At the MACE-MPA-0+D3(BJ) (machine-learned potential) level, a Ge_Ga center in In₃GaO₆ in R3, #146 (1-in-4 replacement) shows a substitution energy E_sub of 0.8 eV.
At the r²SCAN+D3(BJ) level, Y substituting for Hf in HfNI in R-3m (1 in 8) shows a substitution energy E_sub of 0.5 eV.
At the PBEsol level, a Sb_Si center (5-fold site) in CaIn₂Si₂ in P2, #3 (1-in-12 replacement) shows a substitution energy E_sub of -0.5 eV.
According to r²SCAN+D3(BJ), a B_Ge center (site 1 of 2) in SnZrGe₂Si₂N₈ in Pm, #6 (1-in-6 replacement) (remark: doubtful: it includes the strain energy of another functional's geometry) has a substitution energy E_sub of 1.2 eV.
According to PET-OMat-S (machine-learned potential), B substituting for Ge (site 1 of 2) in Ge3Si3N8 in C2 (1 in 6) has a substitution energy E_sub of -0.4 eV.
According to r²SCAN, In substituting for Sn in SnSi3CGe3 in Pmm2 (1 in 4) has a substitution energy E_sub of -0.2 eV.
At the PBE level, Bi substituting for Ta in a sheet of TaS2 (1 in 12) (remark: doubtful: it includes the strain energy of another functional's geometry) shows a substitution energy E_sub of 3.6 eV.
According to PBE, a Se_Sb center (site 3 of 5) in Ga₃Al₃AsSb₅ in P1, #1 (1-in-10 replacement) (remark: doubtful: it includes the strain energy of another functional's geometry) has a substitution energy E_sub of -0.4 eV.
At the PET-MAD-S 1.6 (machine-learned potential) level, Sb substituting for P (site 4 of 5) in In3Al2P5 in Cm (1 in 15) shows a substitution energy E_sub of 1.1 eV.
According to SevenNet-l3i5 (machine-learned potential), an O_N center in TaN in P6₃/mmc, #194 (1-in-18 replacement) has a substitution energy E_sub of -0.6 eV.
According to PET-OMat-S (machine-learned potential), a Te_As center (next to 2 Al and 2 Ga) in AlGaAs₂ in I4̄m2, #119 (1-in-16 replacement) has a substitution energy E_sub of 0.4 eV.
At the r²SCAN level, a P_C center (next to 6 Mo) in NbMo₃C₂N₂ in P3m1, #156 (1-in-8 replacement) shows a substitution energy E_sub of 0.3 eV.
At the PBEsol level, a Ni_Li center in KLiTe in P4/nmm, #129 (+1.5% biaxial strain in the (001) plane, 1/8 doping) shows a substitution energy E_sub of 2.7 eV.
At the PET-OMAD-S (machine-learned potential) level, Te substituting for Br in Au2BrI in Amm2 (1 in 8) (remark: doubtful: it includes the strain energy of another functional's geometry) shows a substitution energy E_sub of 0.8 eV.
At the LDA level, a P_Si center (site 4 of 6) in Ge₂Si₃ in Cm, #8 (1-in-18 replacement) (remark: doubtful: it includes the strain energy of another functional's geometry) shows a substitution energy E_sub of 0.3 eV.
According to r²SCAN, an Ag_Sn center (site 2 of 2) in Cu₂Cd₃Sn₃O₈ in C2, #5 (1-in-6 replacement) has a substitution energy E_sub of 1.0 eV.
According to LDA, a N_S center (next to 1 Zr) in Pb₂ZrTiO₄S₂ in I4mm, #107 (1-in-6 replacement) has a substitution energy E_sub of 2.5 eV.
At the SevenNet-l3i5 (machine-learned potential) level, Sb substituting for Se in a sheet of Sn2PtS4Se2 (1 in 6) shows a substitution energy E_sub of 0.2 eV.
According to MACE-MPA-0 (machine-learned potential), Se substituting for S in Pb2TeS in R-3m (under -1.5% of biaxial strain in the (0001) plane ({111} on the underlying cubic axes), 1 in 7) has a substitution energy E_sub of -0.1 eV.
According to r²SCAN, Rb incorporated on the K sublattice in KAu4Sn2 in I4/mcm (1 in 4) (remark: doubtful) has a substitution energy E_sub of 0.1 eV.
At the PBEsol level, a P_B center in B27-TiB (1-in-16 replacement) (remark: doubtful: it includes the strain energy of another functional's geometry) shows a substitution energy E_sub of -0.8 eV.
According to LDA, As substituting for Se in a sheet of GeSSe (1 in 12) (remark: doubtful: it includes the strain energy of another functional's geometry) has a substitution energy E_sub of 1.1 eV.
According to LDA, P substituting for Ge (10-fold site) in MgAu2TiGe2 in R3m (1 in 8) (remark: doubtful: it includes the strain energy of another functional's geometry) has a substitution energy E_sub of 0.7 eV.
According to MS2, a Sb_Ge center (site 3 of 4) in SiGe in Pmm2, #25 (1-in-12 replacement) (remark: doubtful: it includes the strain energy of another functional's geometry) has a substitution energy E_sub of 1.1 eV.
At the PET-OMat-S (machine-learned potential) level, a Cl_S center (next to 1 Hf and 2 Pt) in HfPtS₂Te₂ in Pm, #6 (1-in-8 replacement) (remark: doubtful: it includes the strain energy of another functional's geometry) shows a substitution energy E_sub of -0.7 eV.
According to LDA, a Lu_Hf center (6-fold site) in Hf₂S₂SeTe in P3m1, #156 (1-in-8 replacement) (remark: doubtful: it includes the strain energy of another functional's geometry) has a substitution energy E_sub of -0.3 eV.
According to r²SCAN, a H_O center in scheelite-type CaSeO₄ (1-in-16 replacement) has a substitution energy E_sub of 3.4 eV.
According to PW91, an O_N center (site 4 of 5) in Sc₂In₂GaN₅ in Cm, #8 (1-in-15 replacement) (remark: doubtful: it includes the strain energy of another functional's geometry) has a substitution energy E_sub of -1.7 eV.
According to PET-OMat-S (machine-learned potential), a Ge_P center in AlP in Imm2, #44 (+0.8% biaxial strain in the (110) plane, 1/16 doping) has a substitution energy E_sub of 2.2 eV.
According to PBEsol, Cd substituting for Sc in LuScSi2O7 in C2 (1 in 4) (remark: doubtful: it includes the strain energy of another functional's geometry) has a substitution energy E_sub of 8.6 eV.
At the PBE level, Zr substituting for Al in GaAlO3 in R32 (1 in 8) (remark: doubtful: it includes the strain energy of another functional's geometry) shows a substitution energy E_sub of 1.7 eV.
According to MACE-MPA-0 (machine-learned potential), a Ge_Ga center (site 3 of 6) in Ga₃AsSb₂ in Pm, #6 (1-in-12 replacement) has a substitution energy E_sub of 0.7 eV.